First-principles data

## cubic Y₂O₃, aluminum substituting for yttrium complexed with an oxygen monovacancy, in its lowest form at each charge
r²SCAN results
remark: the supercell may bias an open shell's anisotropy; not checked against measurements
lowest diagonal component of the elastic dipole tensor in its principal axes, for charge state +1 and a Fermi level at the valence band edge (positive if it swells the crystal): -15.9 eV
elastic dipole tensor, middle principal component, q = +1, E_F at VBM, positive if the defect expands the lattice: -13.7 eV
largest principal value of the elastic dipole tensor in charge state +1 with the Fermi level at the VBM (positive for lattice expansion): -10.3 eV

## the gas-phase dissociative ionization e⁻ + Zr(NMe2)3(OSiH3) → Zr(NMe2)3 + SiH3O⁺ (rearranged) + 2 e⁻
r2SCAN-D4//ωB97X-D3(BJ) results
remark: not checked against measurements
thermochemical onset at 0 K: 12.03 eV

## a-InZnO (In:Zn = 5:1), In atom (bonded to 5 O at 2.03 to 2.36 Å), defect-free, quenched sample 5
HSE06 on r2SCAN geometries results
remark: such values missed their lab check, which had only other elements; a learned potential made the glass
C_Q (e²qQ/h) of ¹¹⁵In: -237 MHz

## gas-phase dissociative ionization e⁻ + Mg(EtCp)F → Mg(EtCp) + F⁺ + 2 e⁻
ωB97M-V//ωB97X-D3(BJ) results
remark: not checked against measurements
thermochemical onset at 0 K: 23.58 eV

## 4H-SiC, arsenic substituting for silicon complexed with fluorine substituting for carbon, 4H polytype, charge +1, spin 1/2, on the hexagonal site of Si and the quasi-cubic site of C, about C1 symmetry, nucleus: Si with 3 C at 1.86 to 1.88 Å, with the most spin
PBEsol on HSE06 geometries results
remark: the isotropic part lacks core polarization
isotropic ²⁹Si hyperfine parameter A_iso: -305 MHz
A_dip(²⁹Si) (A∥ = A_iso + 2A_dip): -48.5 MHz

## amorphous SiO₂ with a surface OH density of 4.1 nm⁻², band of the Si-O stretch of OH bonded to Si (mixed with the bend of OH bonded to Si; motion of the slab's own bonds; the higher in wavenumber of 2 such; one mode per cell) at the reacting site before the step O-H* + Si(nPr)(OMe)3 → O-Si(OMe)3* + C3H8, 1.5 nm² cell
rev-vdW-DF2 results
remark: one small patch, and a learned potential made the glass
mean bond length ⟨r⟩ of the stretching bonds: 1.607 Å

## polar orthorhombic (Pca21) HfO2 with Al on 12.5% of the cation sites and compensating vacancies on 3.12% of the O sites, (111) film at 0% biaxial strain, one quasi-random Hf28Al4O62 cell, uniform polarization reversal with oxygen crossing the cation planes, through Pbcm
PBEsol results
remark: the same calculation in r2SCAN+rVV10 missed its lab check; a more distorted form of the stress-free polar phase is lower; real films switch at far lower fields
intrinsic E_c from the steepest slope of the path (forward): 19.2 MV/cm
E_c,int from the path's maximum slope, backward direction: 17.6 MV/cm

## the reaction CH3* → CH2* + H* on Al-terminated Ni2Al3(10-11)
RPBE//rev-vdW-DF2 results
transition-state energy relative to the adsorbed reactant: 1.50 eV

## interstitial H in amorphous In-Ga-Zn oxide (In:Ga:Zn = 1:1:2), mean over sites
HSE06 (relaxed in HSE06) + transition-state theory with r2SCAN prefactors results
remark: a learned potential made the glass; not checked against measurements; leaves out hops that are too fast for the theory, which lowers the mean
order of magnitude (log10) of the per-second rate at which the proton moves to another O by its lowest-barrier hop at 400 °C, charge state +1: 8.1

## N dopant at the O site of amorphous Ga-Zn-O with cation ratio Ga:Zn = 1:2, mean over 3 sites with 4 Zn around the replaced O
HSE06 results
remark: a learned potential made the glass; not checked against measurements, and a related check on crystals missed; a single hole may be bound too weakly
effective Hubbard correlation energy U of the defect: 0.67 eV

## Al(N(CH₃)₂)2* + CuI* → Al(N(CH₃)₂)2I* + Cu* on Al/Cu-terminated η2-CuAl(001), axes b < c < a
harmonic transition-state theory on r2SCAN+rVV10//rev-vdW-DF2 results
remark: the same calculation in rev-vdW-DF2 missed its lab check on barriers
log10(k_f/s⁻¹) at 200 °C, per site at unit coverages: 3.2
log10(k_f/s⁻¹) at 300 °C, per site at unit coverages: 4.8
log10(k_f/s⁻¹) at 400 °C, per site at unit coverages: 5.9
log10 of the reverse rate constant in s⁻¹ at 300 °C, per site at unit coverages: 10.4

## CH3 adsorbed on Mo(321) precovered with 6.3 I per nm², 1.11 nm² cell
rev-vdW-DF2 results
smallest bond length between C of the adsorbate and Mo of the surface: 2.30 Å
smallest bond length between H of the adsorbate and Mo of the surface: 2.14 Å
longest C–H bond in the adsorbed species: 1.13 Å